First-principles data

crystal & space group & method & result \\
\hline
In2Te5 & C2/m, monoclinic & r²SCAN+rVV10 & gap slope with pressure -137 meV/GPa; calculated gap slope with log volume 2.55 eV; calculated least direct gap slope with log volume 1.63 eV; hydrostatic bulk modulus 18.6 GPa \\
C8H16CaO9P2 & C2/c, monoclinic & r²SCAN+rVV10 & gap slope with pressure -28.9 meV/GPa; calculated gap slope with log volume 0.65 eV; calculated least direct gap slope with log volume 0.67 eV; hydrostatic bulk modulus 22.4 GPa \\
NiRh2F12 & P-1, triclinic & r²SCAN+U+rVV10 & gap slope with pressure -8.5 meV/GPa; calculated gap slope with log volume 0.25 eV; calculated least direct gap slope with log volume 0.38 eV; log moment slope with log volume 0.10; hydrostatic bulk modulus 29.4 GPa \\
vesignieite (BaCu3V2O8(OH)2) & C2/m, monoclinic & r2SCAN & gap slope with pressure -10.6 meV/GPa; calculated gap slope with log volume 0.96 eV; calculated least direct gap slope with log volume 0.64 eV; log moment slope with log volume 0.16; hydrostatic bulk modulus 90.5 GPa \\
Ba2MnTiO6 & R-3m & r²SCAN+U & gap slope with pressure 47.9 meV/GPa; calculated gap slope with log volume -6.69 eV; calculated least direct gap slope with log volume -6.59 eV; log moment slope with log volume 0.48; hydrostatic bulk modulus 140 GPa \\
SrSnSe3 & Pnma, orthorhombic & r²SCAN+rVV10 & gap slope with pressure -5.5 meV/GPa; calculated gap slope with log volume 0.28 eV; calculated least direct gap slope with log volume 0.16 eV; hydrostatic bulk modulus 52.1 GPa \\
C12H15BrN2O2 & P21/m & r²SCAN+rVV10 & gap slope with pressure -49.6 meV/GPa; calculated gap slope with log volume 0.65 eV; calculated least direct gap slope with log volume 0.61 eV; hydrostatic bulk modulus 13.0 GPa \\
tetragonal YOF & - & r2SCAN & gap slope with pressure 27.2 meV/GPa; calculated gap slope with log volume -3.70 eV; hydrostatic bulk modulus 136 GPa \\